Computed values

Q: What does MACE-MPA-0 (machine-learned potential) give for GeSi₁₃ (space group Cm, monoclinic) ((001) plane strained biaxially by -3%)?
A: The E(ε) − E(0) is 17.77 meV per atom and the mean biaxial stress (tension positive) is -4.672 GPa.

Task: estimate the DFT (PBEsol) result for K₂BaGeO₄ (space group C2, monoclinic) (keeping the K₂PbGeO₄ lattice).
Answer: mean nearest-neighbour distance 2.080 Å and mean distance d_avg of the 4 nearest atoms from the Ba site 2.498 Å